Calculated properties

With GGA-PBEsol, we obtain for germanium at the (11-23)[1-100] symmetric tilt grain boundary in hcp ruthenium (0.83 nm² per solute atom) (remark: the same calculation in r2SCAN missed its lab check) a segregation energy from a substitutional site in bulk Ru (negative if bound) (most stable site) of -1.10 eV. With r²SCAN+rVV10, we obtain for Ti at the Ru(0001)/bilayer graphene coincidence interface (solute on the most open Ru site, 0.82 nm² per solute atom, 13:16 surface-cell match, 13.9° rotation, graphene strain -1% and -1%) (remark: not checked against measurements; an idealized interface, with no sites tried inside the graphene) a segregation energy from a substitutional site in bulk Ru (negative if bound) of -0.96 eV.